First-principles data

Within HSE06 on r2SCAN geometries, an O atom (bonded to 1 Ga and 3 Zn; 2.51 Å from the defect) at interstitial H (charge -1; as H on metal; nearest metals Ga at 1.8 Å, Zn at 1.8 Å, Zn at 2.0 Å, Ga at 2.7 Å and In at 3.5 Å) in melt-quenched amorphous InGaZnO4 (quench rate 270 K/ps) (remark: such values missed their lab check; a learned potential made the glass; usually not the lowest form at this charge) is found to have a quadrupole coupling C_Q of ¹⁷O of -4.13 MHz. Within HSE06 on r2SCAN geometries, an O atom (bonded to 4 In; 3.96 Å from the defect) at interstitial H (charge +1; as a hydroxyl; nearest metals In at 2.6 Å, In at 2.6 Å, In at 2.7 Å, In at 3.1 Å and In at 3.3 Å) in am-In2O3 (remark: such values missed their lab check; a learned potential made the glass) is found to have a quadrupole coupling C_Q of ¹⁷O of 2.73 MHz. Within r²SCAN, an O atom (bonded to 1 In and 3 Zn at 1.95 to 2.39 Å) in amorphous In-Ga-Zn oxide (In:Ga:Zn = 3:1:2) (defect-free, quenched sample 1) (remark: such values missed their lab check; a learned potential made the glass; the sign means little, as η is near 1) is found to have a quadrupole coupling C_Q of ¹⁷O of 3.02 MHz and a field-gradient asymmetry η of 0.95. Within HSE06 on r2SCAN geometries, an O atom (bonded to 3 Ga at 1.82 to 2.03 Å) in amorphous oxide with a metal composition of In:Ga:Zn = 1:3:2 (defect-free quenched configuration #7) (remark: such values missed their lab check; a learned potential made the glass) is found to have a quadrupole coupling C_Q of ¹⁷O of 5.70 MHz.